Task: estimate the DFT-PBEsol result for CCrHfZr (P-6m2).
Answer: E_f -0.13 eV atom⁻¹

Task: estimate the mBEEF result for Ag2Au9Ni (C2/m) (remark: doubtful: it includes the strain energy of another functional's geometry).
Answer: E_f -0.01 eV atom⁻¹

Q: What does PET-OMat-S (machine-learned potential) give for HgMn2S2Te (I-4m2) (remark: not the ground state)?
A: The E_f is -0.24 eV atom⁻¹.

Task: estimate the DFT-PBEsol result for HgPbSeTe (P4mm).
Answer: E_f -0.22 eV atom⁻¹

Q: What does rVV10 give for C6H11NO5 (P1)?
A: The E_f is -0.58 eV atom⁻¹.

Task: estimate the optB86b-vdW result for HfNi4Zr (F-43m) (remark: doubtful: it includes the strain energy of another functional's geometry).
Answer: E_f -0.46 eV atom⁻¹

Q: What does OFR2 give for TiPdGe (P-6m2)?
A: The E_f is -0.64 eV atom⁻¹.

Task: estimate the SevenNet-l3i5 (machine-learned potential) result for BiRb2SbSn2 (P3m1).
Answer: E_f -0.32 eV atom⁻¹

Task: estimate the r2SCAN-L result for Pt3Cu5 (Cmmm).
Answer: E_f -0.14 eV atom⁻¹

Q: What does DFT-PBEsol give for AlAuNb (P6_3/mmc)?
A: The E_f is -0.32 eV atom⁻¹.

Q: What does MACE-MPA-0 (machine-learned potential) give for MnFePt4Ga2 (P4/mmm)?
A: The E_f is -0.48 eV atom⁻¹.

Q: What does MACE-MPA-0 (machine-learned potential) give for O8SiZr3 (P-4m2)?
A: The E_f is -3.02 eV atom⁻¹.